Simulation summary

Within r2SCAN meta-GGA, a neutral Al vacancy (site 2 of 4) in Al8PAs7 [R3] (64-atom cell) is found to have a mean outward relaxation of the nearest neighbours around the defect of -0.149 Å and a displacement d_max of the most displaced host atom of 0.527 Å.
Within r2SCAN+rVV10, a neutral O vacancy defect (v_O) (site 3 of 4) in triclinic HFeO2 [P1] (32 atoms per supercell) is found to have a mean outward relaxation of the nearest neighbours around the defect of -1.146 Å and a displacement d_max of the most displaced host atom of 1.165 Å.
A neutral Al antisite on the Zr site (Al_Zr) in hexagonal Al6ZrSc2 [P6/mmm] (54 atoms per supercell) was studied in r2SCAN meta-GGA, where its mean outward relaxation of the nearest neighbours around the defect equals -0.073 Å and its displacement d_max of the most displaced host atom equals 0.191 Å.
Within r2SCAN meta-GGA, a neutral Zn vacancy defect (v_Zn) (site 4 of 4) in rhombohedral Zn4Mg3Se7 [R3m] (42 atoms per supercell) is found to have a mean outward relaxation of the nearest neighbours around the defect of -0.045 Å and a displacement d_max of the most displaced host atom of 0.089 Å.
A neutral Sb vacancy defect (v_Sb) (site 3 of 5) in triclinic In7PAsSb5 [P1] (28 atoms per supercell) was studied in r2SCAN meta-GGA, where its mean outward relaxation of the nearest neighbours around the defect equals -0.269 Å and its displacement d_max of the most displaced host atom equals 0.808 Å.
Within r2SCAN meta-GGA, a neutral F vacancy defect (v_F) (site 1 of 3) in monoclinic TiBaF5 [C2/c] (42 atoms per supercell) is found to have a mean outward relaxation of the nearest neighbours around the defect of -0.046 Å and a displacement d_max of the most displaced host atom of 0.214 Å.
Within r2SCAN meta-GGA, a neutral In vacancy defect (v_In) in trigonal InSrP [P3m1] (27 atoms per supercell) is found to have a mean outward relaxation of the nearest neighbours around the defect of 0.063 Å and a displacement d_max of the most displaced host atom of 0.235 Å.
A neutral In vacancy defect (v_In) (site 2 of 3) in monoclinic In3AuSr2 [Cm] (24 atoms per supercell) was studied in r2SCAN meta-GGA, where its mean outward relaxation of the nearest neighbours around the defect equals 0.046 Å and its displacement d_max of the most displaced host atom equals 0.231 Å.